{"formula": "hydroxylated (-111) face of monoclinic-phase HfO2 bearing 2.3 terminal and 2.3 bridging OH groups per square nanometer", "case": "surface Hf atom (bonded to 6 O, and to F of the adsorbate; 1.5 Å below the adsorbate-free surface's top heavy atom; one of 3 alike) beside the adsorbed product of the step O-H* + MoF6 → O-MoF5* + HF, θ = 0.76 nm⁻²", "xc": "r2SCAN on r2SCAN+rVV10 geometries", "remark": "the product may have lower forms", "ground-state Bader charge of Hf [e]": 2.68, "final-state Bader charge of Hf, including the core-hole charge [e]": 2.84, "spread of initial-state Hf 4f7/2 binding-energy shifts over like sites (maximum minus minimum) [eV]": 0.29}